DFT results

We ran LDA on a parallel bilayer of H-WTe2 on H-MoTe2 in AbA CaC stacking (registry given bottom first, anions in caps, strained to a shared lattice constant a) (remark: not checked against measurements) and found that its calculated band gap is 1.05 eV. When antipolar orthorhombic (Pbca) ZrO2 with Cd on 3.12% of the cation sites and compensating vacancies on 1.56% of the O sites (stress-free, one quasi-random Zr31CdO63 cell) is calculated with LDA (remark: not checked against measurements), the calculated band gap (counting any defect levels) is 3.23 eV. We ran HSE06 on r2SCAN+rVV10 geometries on Ca-doped wurtzite Al₀.₇₅Sc₀.₂₅N with 6.25% cation substitution and compensating N vacancies on 2.08% of N sites (zero stress, single Al₃₃Sc₁₂Ca₃N₄₇ SQS, homogeneous polarization switching via the nonpolar h-BN-like phase) and found that its calculated band gap (at the transition state) is 2.32 eV. When O-deficient Sn-doped monoclinic HfO₂ (P21/c), 6.25% of cations replaced by Sn and 3.12% of O sites vacant without charge compensation (relaxed lattice parameters and positions (zero stress), one Hf₃₀Sn₂O₆₂ SQS, no configurational averaging) is calculated with HSE06 (remark: not checked against measurements), the calculated band gap (counting any defect levels) is 3.99 eV. We ran HSE06 on r2SCAN+rVV10 geometries on Ti-doped polar orthorhombic Hf₀.₅Zr₀.₅O₂ (Pca2₁) with Ti on 6.25% of cation sites (epitaxially strained to the (111) plane of the polar phase at +1% biaxial strain, in its own lowest-energy orientation, single Hf₁₅Zr₁₅Ti₂O₆₄ SQS) (remark: not checked against measurements) and found that its calculated band gap (counting any defect levels) is 4.67 eV. We ran GGA-PBEsol on tetragonal (P42/nmc) HfO2 with Ti on 6.25% of the cation sites (clamped to the polar phase's (111) plane at +1% biaxial strain, in its own lowest orientation, one quasi-random Hf30Ti2O64 cell) (remark: not checked against measurements; the tetragonal cell is distorted, and is tetragonal only on average) and found that its calculated band gap (counting any defect levels) is 3.33 eV. When CaTiO₃ perovskite (biaxially strained (111) film, ε = -2%, space group P21/c) is calculated with DD-PBE0 on r2SCAN+rVV10 geometries (remark: not checked against measurements), the calculated band gap is 3.87 eV. We ran HSE06 on r2SCAN+rVV10 geometries on tetragonal P42/nmc HfO₂ with Ge substituting 18.8% of the cations (relaxed lattice parameters and positions (zero stress), one Hf₂₆Ge₆O₆₄ SQS, no configurational averaging) (remark: not checked against measurements; the tetragonal cell is distorted, and is tetragonal only on average) and found that its calculated band gap (counting any defect levels) is 5.42 eV. We ran LDA on Hf₀.₅Zr₀.₅O₂ with the antipolar Pbca structure (epitaxially strained to the (001) plane of the polar phase at +1% biaxial strain, in its own lowest-energy orientation, single Hf₁₆Zr₁₆O₆₄ SQS) (remark: not checked against measurements) and found that its calculated band gap is 3.96 eV. When a rutile cell of 8 TiO₂ formula units in which zirconium replaces 1 of the titanium atoms ((101) film coherently strained to SnO₂, space group P1) is calculated with LDA (remark: not checked against measurements; for one orientation of the dopants), the calculated band gap is 2.11 eV. When a 0°-aligned WS₂/WS₂ bilayer (bottom layer AbA, top layer BcB) (compressed along the stacking direction at 0.5 GPa, stacking written bottom first, anions in caps) is calculated with HSE06 on r2SCAN+rVV10 geometries (remark: not checked against measurements), the calculated band gap is 1.86 eV. When zb-Al₀.₆₇Sc₀.₃₃N with 18.8% of the cations replaced by Be and 6.25% of the N sites left vacant for charge compensation (relaxed lattice parameters and positions (zero stress), one Al₂₃Sc₁₆Be₉N₄₅ SQS, no configurational averaging) is calculated with r2SCAN+rVV10 (remark: the same calculation in HSE06 missed its lab check), the calculated band gap (counting any defect levels) is 2.12 eV. When the ferroelectric orthorhombic phase of ZrO₂ with 12.5% Ce on cation sites, the dopants filling neighbouring cation layers perpendicular to [100] one after another (Zr₂₈Ce₄O₆₄ cell at its equilibrium lattice parameters) is calculated with LDA (remark: not checked against measurements), the calculated band gap (counting any defect levels) is 2.07 eV. When wurtzite AlN with Mg on 8.33% of the cation sites and Hf on 8.33% of the cation sites ((0001) film at +1% biaxial strain, one quasi-random Al40Mg4Hf4N48 cell) is calculated with HSE06 on r2SCAN+rVV10 geometries (remark: this method missed its lab check), the calculated band gap (counting any defect levels) is 3.91 eV. When antipolar Pbca-ZrO₂ with 6.25% of the host cations replaced by gadolinium and 1.56% of the oxygen sites left vacant to compensate (epitaxially strained to the (001) plane of the polar phase at 0% biaxial strain, in its own lowest-energy orientation, single Zr₃₀Gd₂O₆₃ SQS) is calculated with HSE06 on r2SCAN+rVV10 geometries (remark: not checked against measurements; 4f levels left out), the calculated band gap (counting any defect levels) is 4.93 eV. We ran HSE06 on r2SCAN+rVV10 geometries on TiO₂ crystallized in the anatase phase (biaxially strained (101) film, ε = 0%, space group I41/amd) (remark: not checked against measurements) and found that its calculated band gap is 3.69 eV.